DFT results

* Sn$_3$As$_4$ (#215): r2SCAN meta-GGA electron band mass 0.14 m_e
* SiF$_4$ (#15), +2% equibiaxial strain in (001), other strain components zero: HSE06+D3 calculated direct band gap 10.28 eV, energy relative to the unstrained structure -1.057 meV per atom, average in-plane normal stress (+ tensile, − compressive) 0.321 GPa
* Zr$_3$Co$_3$Zn$_2$Hg (#38), -3% equibiaxial strain in (001): DFT (PBEsol) maximum distance from Zr to its first-shell neighbors 3.211 Å, lattice strain Δd/d$_0$ of the (001) planes 4.126 %
* ordered LaAl$_{0.75}$In$_{0.25}$ (#12): DFT (PBEsol) compression modulus 56 GPa
* Fe$_2$BC$_3$ (#42): DFT-LDA total magnetic moment per atom 0.63 μ_B/atom
* Zr4TaC4 (I4/m): OFR2 (remark: doubtful: it includes the strain energy of another functional's geometry) formation enthalpy -0.90 eV/atom
* Fe$_3$PtPdNi$_7$ (#47), shear strain of +1.8% between the [010] and [001] directions: SevenNet-l3i5 (machine-learned potential) energy relative to the unstrained structure 1.207 meV per atom, τ$_{shear}$ 1.808 GPa
* PrScSb (#139): PBEsol+SOC density of electronic states g(E) within roughly 0.2 eV on either side of the Fermi level 3.219 states/eV per atom, largest atomic spin magnetic moment 2.230 μ_B, maximum magnitude of the site-projected orbital moment 1.705 μ_B